Crystal & Space group & Method & Result \\
\hline
EuNbF6 & R-3m & r2SCAN meta-GGA & electrons per atom (filled shells, Eu 5d) 0.6; band centre from the valence band top (filled shells, Eu 5d) -7.49 eV; electrons per atom (filled shells, Eu 4f) 6.8; band centre from the valence band top (filled shells, Eu 4f) -0.14 eV; electrons per atom (filled shells, Nb 4d) 2.6; band centre from the valence band top (filled shells, Nb 4d) -5.62 eV \\
Sr₃LaBi₄Cu₂O₁₂ & P1 & r²SCAN+U+rVV10 & electrons per atom (filled shells, Bi 6p) 1.7; band centre from the Fermi level (filled shells, Bi 6p) -5.24 eV; electrons per atom (filled shells, Cu 3d) 9.2; band centre from the Fermi level (filled shells, Cu 3d) -4.84 eV; electrons per atom (filled shells, O 2p) 5.0; band centre from the Fermi level (filled shells, O 2p) -4.35 eV \\
LaNiPdAl & P3̄m1 & r2SCAN meta-GGA & electrons per atom (filled shells, La 5d) 2.1; band centre from the Fermi level (filled shells, La 5d) -2.45 eV; electrons per atom (filled shells, La 4f) 0.2; band centre from the Fermi level (filled shells, La 4f) -1.96 eV; electrons per atom (filled shells, Ni 3d) 8.9; band centre from the Fermi level (filled shells, Ni 3d) -1.90 eV \\
Ba₄Sr₉Ca₂ & P1̄ & r2SCAN meta-GGA & electrons per atom (filled shells, Ba 5p) 6.0; band centre from the Fermi level (filled shells, Ba 5p) -14.59 eV \\
KNpF₈ & P4/nmm & r2SCAN meta-GGA & electrons per atom (filled shells, F 2p) 5.3; band centre from the valence band top (filled shells, F 2p) -1.60 eV \\
CaRhB4 & Cmmm & r2SCAN meta-GGA & electrons per atom (filled shells, Rh 4d) 8.0; band centre from the Fermi level (filled shells, Rh 4d) -3.66 eV; electrons per atom (filled shells, B 2p) 2.6; band centre from the Fermi level (filled shells, B 2p) -4.26 eV \\
ordered ScSe₀.₈S₀.₂ & Immm & r2SCAN meta-GGA & electrons per atom (filled shells, Sc 3d) 2.0; band centre from the Fermi level (filled shells, Sc 3d) -3.33 eV; electrons per atom (filled shells, Se 4p) 4.8; band centre from the Fermi level (filled shells, Se 4p) -5.31 eV; electrons per atom (filled shells, S 3p) 4.8; band centre from the Fermi level (filled shells, S 3p) -5.73 eV \\
Ca₃Ni₄Al₄ & I4̄3m & r2SCAN meta-GGA & electrons per atom (filled shells, Ni 3d) 8.9; band centre from the Fermi level (filled shells, Ni 3d) -2.02 eV; electrons per atom (filled shells, Al 3p) 2.7; band centre from the Fermi level (filled shells, Al 3p) -2.31 eV \\
Cs2LiBiF6 & Fm-3m & r2SCAN meta-GGA & electrons per atom (filled shells, F 2p) 5.7; band centre from the valence band top (filled shells, F 2p) -2.36 eV \\
Sr₂Pd₃Bi₄ & Fmmm & r²SCAN+rVV10 & electrons per atom (filled shells, Pd 4d) 9.4; band centre from the Fermi level (filled shells, Pd 4d) -3.09 eV; electrons per atom (filled shells, Bi 6s) 1.8; band centre from the Fermi level (filled shells, Bi 6s) -11.14 eV; electrons per atom (filled shells, Bi 6p) 3.6; band centre from the Fermi level (filled shells, Bi 6p) -2.87 eV \\
C₉H₁₆O₅Si₂ & C2/c & r²SCAN+rVV10 & electrons per atom (filled shells, O 2p) 4.9; band centre from the valence band top (filled shells, O 2p) -3.02 eV \\
BiInTe & Pnma & r²SCAN+rVV10 & electrons per atom (filled shells, Bi 6s) 1.8; band centre from the valence band top (filled shells, Bi 6s) -10.33 eV; electrons per atom (filled shells, Bi 6p) 3.1; band centre from the valence band top (filled shells, Bi 6p) -2.01 eV; electrons per atom (filled shells, In 5s) 1.2; band centre from the valence band top (filled shells, In 5s) -5.53 eV \\
SrAu₂Sn₂ & I4/mmm & r2SCAN meta-GGA & electrons per atom (filled shells, Au 5d) 9.7; band centre from the Fermi level (filled shells, Au 5d) -4.84 eV; electrons per atom (filled shells, Sn 5s) 1.6; band centre from the Fermi level (filled shells, Sn 5s) -7.21 eV; electrons per atom (filled shells, Sn 5p) 2.9; band centre from the Fermi level (filled shells, Sn 5p) -3.26 eV \\
Pb₃As₂Se₆ & P3̄ & r²SCAN+rVV10 & electrons per atom (filled shells, Se 4p) 4.4; band centre from the valence band top (filled shells, Se 4p) -2.98 eV \\
6H-caesium nickel fluoride & - & r²SCAN+U & electrons per atom (filled shells, Cs 5p) 5.9; band centre from the valence band top (filled shells, Cs 5p) -4.69 eV; electrons per atom (filled shells, Ni 3d) 8.1; band centre from the valence band top (filled shells, Ni 3d) -1.74 eV; electrons per atom (filled shells, F 2p) 5.8; band centre from the valence band top (filled shells, F 2p) -2.15 eV \\
RbKCdCl4 & I4mm & r²SCAN+rVV10 & electrons per atom (filled shells, Cl 3p) 5.7; band centre from the valence band top (filled shells, Cl 3p) -1.12 eV \\
C14H12MnN2O6 & P21/c & r²SCAN+rVV10 & electrons per atom (filled shells, N 2p) 3.0; band centre from the valence band top (filled shells, N 2p) -4.84 eV; electrons per atom (filled shells, H 1s) 0.6; band centre from the valence band top (filled shells, H 1s) -7.11 eV; electrons per atom (filled shells, Mn 3d) 5.2; band centre from the valence band top (filled shells, Mn 3d) -1.70 eV \\
LaNiN₃ & Cmmm & r2SCAN meta-GGA & electrons per atom (filled shells, La 5d) 1.5; band centre from the Fermi level (filled shells, La 5d) -3.03 eV; electrons per atom (filled shells, La 4f) 0.2; band centre from the Fermi level (filled shells, La 4f) -2.11 eV; electrons per atom (filled shells, Ni 3d) 8.5; band centre from the Fermi level (filled shells, Ni 3d) -2.42 eV \\
Sr₄Ag₃Au & Pmm2 & r2SCAN meta-GGA & electrons per atom (filled shells, Ag 4d) 9.9; band centre from the Fermi level (filled shells, Ag 4d) -5.07 eV; electrons per atom (filled shells, Au 5d) 9.9; band centre from the Fermi level (filled shells, Au 5d) -4.63 eV \\
TbMnSi & Pnma & r2SCAN meta-GGA & electrons per atom (filled shells, Tb 5d) 2.3; band centre from the Fermi level (filled shells, Tb 5d) -2.27 eV; electrons per atom (filled shells, Mn 3d) 5.5; band centre from the Fermi level (filled shells, Mn 3d) -3.07 eV; electrons per atom (filled shells, Si 3p) 3.3; band centre from the Fermi level (filled shells, Si 3p) -2.66 eV \\
Ti3AsTe3 & P63/m & r²SCAN+rVV10 & electrons per atom (filled shells, Te 5s) 1.8; band centre from the Fermi level (filled shells, Te 5s) -11.61 eV; electrons per atom (filled shells, Te 5p) 4.4; band centre from the Fermi level (filled shells, Te 5p) -3.24 eV \\
Y₁₂ScIn₃ & P4/mmm & r2SCAN meta-GGA & electrons per atom (filled shells, In 5p) 2.6; band centre from the Fermi level (filled shells, In 5p) -1.63 eV \\
La₂Pd₄CuSn₃ & P4̄m2 & r2SCAN meta-GGA & electrons per atom (filled shells, La 5d) 2.0; band centre from the Fermi level (filled shells, La 5d) -2.15 eV; electrons per atom (filled shells, La 4f) 0.1; band centre from the Fermi level (filled shells, La 4f) -1.71 eV; electrons per atom (filled shells, Pd 4d) 9.3; band centre from the Fermi level (filled shells, Pd 4d) -3.25 eV \\
Y₂ZnGa₃ & Fmmm & r2SCAN meta-GGA & electrons per atom (filled shells, Ga 4p) 2.5; band centre from the Fermi level (filled shells, Ga 4p) -2.73 eV \\